Crystal	Symmetry	Theory	Remark	Computed minimum direct energy gap [eV]
Ho5YN6	C2/m, #12	hybrid DFT (HSE06)	4f levels left out	1.39